Computed values

When Ti4Nb2CN5 (100) (C2/m) (film 13.6 angstroms in thickness) is calculated with PBEsol, the mean density of states in a window of roughly ±0.2 eV centred on EF is 0.420 states/eV per atom.